Compound & Symmetry & Functional & Remark & Result \\
\hline
MnTaO4 & P-1 & Boltzmann equation in r2SCAN & without scattering by spins & ratio of κ$_{L}$ in the most conductive direction to that in the least conductive at room temperature (Boltzmann transport, r²SCAN) 2.11; smallest eigenvalue of the κ$_{L}$ tensor at room temperature (r2SCAN-BTE) 5.13 W m⁻¹ K⁻¹; r²SCAN-calculated mean κ$_{ph}$ at room temperature 8.18 W m⁻¹ K⁻¹ \\
Cu$_2$HgS$_3$SeSn & Cm, No. 8 & Boltzmann equation in r2SCAN & without scattering by electrons & ratio of κ$_{L}$ in the most conductive direction to that in the least conductive at room temperature (Boltzmann transport, r²SCAN) 1.42; smallest eigenvalue of the κ$_{L}$ tensor at room temperature (r2SCAN-BTE) 1.38 W m⁻¹ K⁻¹; r²SCAN-calculated mean κ$_{ph}$ at room temperature 1.68 W m⁻¹ K⁻¹ \\
Mn3TeO6 & R-3 & Boltzmann equation in r2SCAN & without scattering by spins & ratio of κ$_{L}$ in the most conductive direction to that in the least conductive at room temperature (Boltzmann transport, r²SCAN) 1.19; smallest eigenvalue of the κ$_{L}$ tensor at room temperature (r2SCAN-BTE) 2.99 W m⁻¹ K⁻¹; mean κ$_{lat}$ at room temperature obtained by solving the phonon Boltzmann equation with r2SCAN force constants 3.38 W m⁻¹ K⁻¹ \\
La4Pt2I3 & P-3m1 & Boltzmann equation in r2SCAN+rVV10 & without scattering by electrons; metallic, and in good metals electrons carry most of the heat; the lattice part leaves out scattering by electrons, so may be too high & ratio of κ$_{L}$ in the most conductive direction to that in the least conductive at room temperature (Boltzmann transport, r²SCAN) 6.06; κ$_{lat}$ along the lowest-conductivity axis (T = 300 K, r2SCAN+rVV10) 0.345 W m⁻¹ K⁻¹; mean κ$_{lat}$ at room temperature obtained by solving the phonon Boltzmann equation with r2SCAN force constants 1.51 W m⁻¹ K⁻¹ \\
CaMn$_{2}$Bi$_{2}$ & P$\bar{3}$m1 & Boltzmann equation in r2SCAN & without scattering by spins & ratio of κ$_{L}$ in the most conductive direction to that in the least conductive at room temperature (Boltzmann transport, r²SCAN) 1.08; smallest eigenvalue of the κ$_{L}$ tensor at room temperature (r2SCAN-BTE) 3.85 W m⁻¹ K⁻¹; r²SCAN-calculated mean κ$_{ph}$ at room temperature 4.06 W m⁻¹ K⁻¹ \\
LaGaGeH & P3m1 & Boltzmann equation in r2SCAN+rVV10 & without scattering by electrons; metallic, and in good metals electrons carry most of the heat; the lattice part leaves out scattering by electrons, so may be too high & ratio of κ$_{L}$ in the most conductive direction to that in the least conductive at room temperature (Boltzmann transport, r²SCAN) 1.61; smallest eigenvalue of the κ$_{L}$ tensor at room temperature (r2SCAN-BTE) 2.12 W m⁻¹ K⁻¹; mean κ$_{lat}$ at room temperature obtained by solving the phonon Boltzmann equation with r2SCAN force constants 2.98 W m⁻¹ K⁻¹; average lattice thermal conductivity at room temperature for a grain size of 20 nm (r2SCAN+rVV10) 1.85 W m⁻¹ K⁻¹ \\
ordered Mg$_{0.5}$Cd$_{0.25}$Zn$_{0.25}$Se & I$\bar{4}$2m & Boltzmann equation in r2SCAN+rVV10 & - & ratio of κ$_{L}$ in the most conductive direction to that in the least conductive at room temperature (Boltzmann transport, r²SCAN) 1.21; smallest eigenvalue of the κ$_{L}$ tensor at room temperature (r2SCAN-BTE) 6.27 W m⁻¹ K⁻¹; mode-averaged phonon linewidth normalized by frequency at room temperature in r2SCAN with van der Waals corrections 0.9 %; mean κ$_{lat}$ at room temperature obtained by solving the phonon Boltzmann equation with r2SCAN force constants 7.16 W m⁻¹ K⁻¹ \\
Zr$_{3}$Te$_{4}$S$_{2}$ & P3m1 & Boltzmann equation in r2SCAN+rVV10 & without scattering by electrons; metallic, and in good metals electrons carry most of the heat; the lattice part leaves out scattering by electrons, so may be too high & ratio of κ$_{L}$ in the most conductive direction to that in the least conductive at room temperature (Boltzmann transport, r²SCAN) 14.63; κ$_{lat}$ along the lowest-conductivity axis (T = 300 K, r2SCAN+rVV10) 0.73 W m⁻¹ K⁻¹ \\
Y$_{4}$NiMn$_{3}$O$_{12}$ & P$\bar{1}$ & Boltzmann equation in r2SCAN & without scattering by electrons or spins & ratio of κ$_{L}$ in the most conductive direction to that in the least conductive at room temperature (Boltzmann transport, r²SCAN) 1.13; smallest eigenvalue of the κ$_{L}$ tensor at room temperature (r2SCAN-BTE) 5.57 W m⁻¹ K⁻¹; mean κ$_{lat}$ at room temperature obtained by solving the phonon Boltzmann equation with r2SCAN force constants 5.99 W m⁻¹ K⁻¹ \\
Gd$_{7}$Pt$_{2}$Te$_{2}$ & Imm2 & Boltzmann equation in r2SCAN & without scattering by electrons or spins; metallic, and in good metals electrons carry most of the heat; the lattice part leaves out scattering by electrons, so may be too high & ratio of κ$_{L}$ in the most conductive direction to that in the least conductive at room temperature (Boltzmann transport, r²SCAN) 1.64; smallest eigenvalue of the κ$_{L}$ tensor at room temperature (r2SCAN-BTE) 0.63 W m⁻¹ K⁻¹; r²SCAN-calculated mean κ$_{ph}$ at room temperature 0.789 W m⁻¹ K⁻¹ \\
AgCu2PS4 & Pmn21 & Boltzmann equation in r2SCAN+rVV10 & - & ratio of κ$_{L}$ in the most conductive direction to that in the least conductive at room temperature (Boltzmann transport, r²SCAN) 1.03; smallest eigenvalue of the κ$_{L}$ tensor at room temperature (r2SCAN-BTE) 1.27 W m⁻¹ K⁻¹; mode-averaged phonon linewidth normalized by frequency at room temperature in r2SCAN with van der Waals corrections 4.4 %; mean κ$_{lat}$ at room temperature obtained by solving the phonon Boltzmann equation with r2SCAN force constants 1.29 W m⁻¹ K⁻¹ \\
NaGdGeO4 & Pnma & Boltzmann equation in r2SCAN & without scattering by spins & ratio of κ$_{L}$ in the most conductive direction to that in the least conductive at room temperature (Boltzmann transport, r²SCAN) 1.52; lattice thermal conductivity along the least conductive direction at room temperature (r2SCAN) 3.14 W m⁻¹ K⁻¹; mean κ$_{lat}$ at room temperature obtained by solving the phonon Boltzmann equation with r2SCAN force constants 3.85 W m⁻¹ K⁻¹ \\